DFT results

With PBEsol, we obtain for the band of the symmetric stretch of H bonded to B and Si (mixed with the antisymmetric stretch of H bonded to B and Si; one mode per cell) at the reacting site after the step B2H6(g) → BH3* + BH3(g) (at the two atoms of one dimer (bare Si and bare Si)) on (2×1) Si(001) with H termination everywhere else (2.4 nm² per periodic cell) (remark: not checked against measurements; the product may have lower forms; rough, from few k-points) an infrared intensity (per cell, summed over both in-plane directions) of 150 km/mol.
With r2SCAN+rVV10, we obtain for the band of the antisymmetric C-H stretch of CH3 bonded to N (the lower in wavenumber of 2 such; 2 modes per cell) at the reacting site after the step O-H* + SiMe2(NMe2)2 → O-SiMe2(NMe2)* + HNMe2 on (101)-oriented alpha-cristobalite SiO2 with 4.9 Q3 Si-OH surface sites per nm² (1.6 nm² per periodic cell) (remark: not checked against measurements; the product may have lower forms) an infrared intensity (per cell, field normal to the surface) of 15 km/mol.